Computed values

Formula & Symmetry & System & Method & Result & measured \\
\hline
B1 FNa & - & - & DFT (LDA) & Poisson's ratio (Voigt–Reuss–Hill average) 0.249; isotropic aggregate V$_{P}$ 6.069 km s⁻¹; v$_{t}$ (polycrystal) 3.508 km s⁻¹; Θ$_{D}$ (elastic) 512.7 K & Poisson's ratio 0.24 (cubic, 293 K, polycrystal average from single-crystal data), longitudinal speed of sound 5.663 km/s (NaCl structure, polycrystal, derived from elastic constants and density, VRH average), transverse speed of sound 3.34 km/s (rock salt, polycrystal), Debye temperature 492 K (NaCl structure, from elastic constants, near 0 K) \\
hexagonal InN & - & at 1.5 gigapascals & DFT-PBEsol & B$_{0}$ 143 GPa & InN (wurtzite, P63mc) at ambient pressure: bulk modulus 125 GPa (X-ray diffraction) \\
PdAuSnSb & P3m1 & - & PET-OMAD-S (machine-learned potential) & elastic modulus C$_{44}$ 30.76 GPa; Poisson's ratio (Voigt–Reuss–Hill average) 0.375; isotropic aggregate V$_{P}$ 3.556 km s⁻¹; v$_{t}$ (polycrystal) 1.589 km s⁻¹; Θ$_{D}$ (elastic) 192.8 K & - \\
ordered Sc$_{0.25}$Ga$_{0.25}$Al$_{0.5}$N & P$\bar{4}$2m & - & DFT-PBEsol & B$_{0}$ 180 GPa & - \\